We ran r²SCAN on hexagonal UCuGe (space group P6̄m2) and found that its average DOS within approximately ±0.2 eV of the Fermi level is 1.321 states/eV per atom, its mean carrier speed at the Fermi energy is 1.258 10⁵ m/s, its spin polarization P close to the Fermi level is 83.85 % and its maximum spin magnetic moment on a single atom is 2.448 Bohr magnetons.
We ran AM05 on tetragonal TiRu₅Al₄ (space group P4/mmm) and found that its average DOS within approximately ±0.2 eV of the Fermi level is 0.764 states/eV per atom.
We ran vdW-DF2 on hexagonal Hf₆RuGa₂ (space group P6̄2m) (P = 8 GPa) and found that its average DOS within approximately ±0.2 eV of the Fermi level is 0.911 states/eV per atom.
When tetragonal FeRhCu (space group P4/nmm) is calculated with SCAN+rVV10, the average DOS within approximately ±0.2 eV of the Fermi level is 0.883 states/eV per atom, the spin polarization P close to the Fermi level is -22.88 % and the maximum spin magnetic moment on a single atom is 2.983 Bohr magnetons.
When trigonal Au₂In₂Bi (space group P3̄m1) is calculated with GGA-PBEsol (remark: doubtful: the k-mesh, or the interpolation on it, may be too coarse), the average DOS within approximately ±0.2 eV of the Fermi level is 0.412 states/eV per atom.
We ran HSE on tetragonal ordered Hf₀.₅Zr₀.₅IrCoCd (space group P4̄m2) and found that its average DOS within approximately ±0.2 eV of the Fermi level is 0.121 states/eV per atom.
We ran vdW-DF3-opt2 on orthorhombic RuTe₅ (space group Cmmm) (remark: doubtful) and found that its average DOS within approximately ±0.2 eV of the Fermi level is 0.664 states/eV per atom.
We ran BLYP on monoclinic ordered Zr₀.₈Ti₀.₂N (space group C2/m) and found that its average DOS within approximately ±0.2 eV of the Fermi level is 0.400 states/eV per atom.